* Al2GaAs3 (No. 156), biaxially strained by +2.4% in the (11-20) plane, cell otherwise fixed: PBEsol energy relative to the unstrained cell 13.50 meV/atom, mean in-plane stress, positive in tension 3.768 GPa
* VNbMgO2F8 (No. 8), uniaxially strained by +3.6% along [100], zero transverse strain: r²SCAN+rVV10 energy relative to the unstrained cell 3.146 meV/atom, uniaxial stress, positive in tension 1.878 GPa
* Mo8NbTa (No. 65), +1% isotropic strain within the (001) plane: BEEF-vdW energy relative to the unstrained cell 3.151 meV/atom, mean in-plane stress, positive in tension 3.488 GPa
* Ga2PAs (No. 156), strained +1.12% in shear between [11-20] and [1-100]: r2SCAN energy relative to the unstrained cell 0.446 meV/atom, shear stress 0.594 GPa
* GaInKNaF6 (No. 216), strained +4.5% in shear between [001] and [110]: PET-OMat-S+D3(BJ) (machine-learned potential) energy relative to the unstrained cell 1.554 meV/atom, shear stress 0.764 GPa
* zinc-blende AlP, +1% isotropic strain within the (110) plane: r2SCAN energy relative to the unstrained cell 2.405 meV/atom, mean in-plane stress, positive in tension 1.883 GPa
* Cu2Sn3Al (No. 42), [010] axis strained uniaxially by -1.2%: MACE-MPA-0 (machine-learned potential) energy relative to the unstrained cell 0.454 meV/atom, uniaxial stress, positive in tension -0.609 GPa
* In2Ga4PSb5 (No. 156), +2.4% isotropic strain within the (11-20) plane: MACE-MPA-0 (machine-learned potential) energy relative to the unstrained cell 9.851 meV/atom, mean in-plane stress, positive in tension 2.114 GPa
* RbSnInBr4Cl2 (C2), -0.8% biaxial strain in the (001) plane: r2SCAN energy relative to the unstrained cell 0.366 meV/atom, mean in-plane stress, positive in tension -0.196 GPa
* B2 IrAl (Pm-3m), +2.25% biaxial strain in the (110) plane: MACE-MPA-0 (machine-learned potential) energy relative to the unstrained cell 17.12 meV/atom, mean in-plane stress, positive in tension 8.402 GPa
* SiO2 (No. 14), -1.6% isotropic strain within the (001) plane: r2SCAN energy relative to the unstrained cell 0.270 meV/atom, mean in-plane stress, positive in tension -0.340 GPa
* BeO (No. 87), +1.5% isotropic strain within the (001) plane: PBEsol energy relative to the unstrained cell 3.916 meV/atom, mean in-plane stress, positive in tension 5.457 GPa
* Cu2ZnSnSe4 (I-42m), +1% biaxial strain in the (110) plane: r²SCAN+D3(BJ) energy relative to the unstrained cell 1.646 meV/atom, mean in-plane stress, positive in tension 1.166 GPa
* cubic BaSi2, [001] axis strained uniaxially by +0.5%: r2SCAN energy relative to the unstrained cell 0.145 meV/atom, uniaxial stress, positive in tension 0.359 GPa
* Zr2N (No. 141), +1.5% isotropic strain within the (001) plane: PET-OMat-S (machine-learned potential) energy relative to the unstrained cell 7.371 meV/atom, mean in-plane stress, positive in tension 4.598 GPa
* CsCl-type AlRh, biaxially strained by +2% in the (111) plane, cell otherwise fixed: PET-OMat-S (machine-learned potential) energy relative to the unstrained cell 14.39 meV/atom, mean in-plane stress, positive in tension 8.085 GPa
* scheelite-type MoCaO4 (No. 88), -0.5% isotropic strain within the (110) plane: vdW-DF-C09 energy relative to the unstrained cell 0.283 meV/atom, mean in-plane stress, positive in tension -0.714 GPa
* GePb2Si2C4Sn (P1), -0.5% uniaxial strain along [001]: PET-MAD-S 1.6 (machine-learned potential) energy relative to the unstrained cell 0.245 meV/atom, uniaxial stress, positive in tension -0.971 GPa
* CdO (Fm-3m), -1.5% biaxial strain in the (110) plane: mBEEF energy relative to the unstrained cell 4.126 meV/atom, mean in-plane stress, positive in tension -3.196 GPa
* Ag3PS4 (Pmn21), +1% biaxial strain in the (100) plane: PBEsol energy relative to the unstrained cell 1.138 meV/atom, mean in-plane stress, positive in tension 0.887 GPa
* Fe3Si (Fm-3m), -1.2% uniaxial strain along [110]: MACE-MPA-0 (machine-learned potential) energy relative to the unstrained cell 1.191 meV/atom, uniaxial stress, positive in tension -2.815 GPa
* PtSr2H4 (No. 139), +1% isotropic strain within the (001) plane: vdW-DF3-opt1 energy relative to the unstrained cell 0.756 meV/atom, mean in-plane stress, positive in tension 0.975 GPa
* rock-salt CaO, strained +5.4% in shear between [110] and [001]: r²SCAN+D4 energy relative to the unstrained cell 9.931 meV/atom, shear stress 4.307 GPa
* Al4NAs3 (No. 38), +1.5% isotropic strain within the (001) plane: PBEsol energy relative to the unstrained cell 2.301 meV/atom, mean in-plane stress, positive in tension 1.302 GPa